First-principles data

Formula; Space group; Functional; E_form [eV/atom]; experiment
PdCuBe2; P4/mmm; r2SCAN; -0.32; -
Ca3Ge3Rh2; Cmcm; r2SCAN; -0.78; -
CrGeO7Th; R3m; r2SCAN; -2.40; -
IrTeSe; P3m1; optB86b-vdW; -0.22; -
MgRuSnTi; F-43m; r2SCAN; -0.34; -
RuV2; P-3m1; r2SCAN; -0.28; -
Pd3Pt3Ti2; R-3m; r2SCAN; -0.81; -
Ba3Bi2HK; Imm2; r2SCAN; -0.97; -
Ga4Ge3PtTe6; P-3m1; r2SCAN+rVV10; -0.32; -
F5H4NO2; C2; optB86b-vdW; -1.23; -
O2Te; P2_12_12_1; r2SCAN+rVV10; -1.12; O2Te (P41212): formation enthalpy = -323.42 kJ/mol (298 K)
delafossite LaCuO2; R-3m; r2SCAN; -2.47; -
CsNi2P2; I4/mmm; r2SCAN; -0.58; -
AuBa2Li7; R3m; r2SCAN; -0.14; -
BeICl; Pbam; r2SCAN+rVV10; -1.14; -
As2BrHg4I; Pmma; r2SCAN+rVV10; -0.19; -
O4PbW; I4_1/amd; r2SCAN+rVV10; -2.04; O4PbW (I41/a): formation enthalpy = -1121 kJ/mol (298 K)
Dion–Jacobson BiCsNb2O7; -; HSE06; -2.34; -
MgO3Sn; R3m; r2SCAN; -2.10; -
INaSnTe; Pmm2; r2SCAN+rVV10; -0.85; -
C2CeRu; Amm2; r2SCAN; -0.26; -
AsAuK2; Cmcm; HSE06; -0.56; -
LuOs2Si2; I4/mmm; PBEsol; -0.69; -
vacancy-ordered double perovskite Cs2I6Sn; -; r2SCAN+rVV10; -1.08; -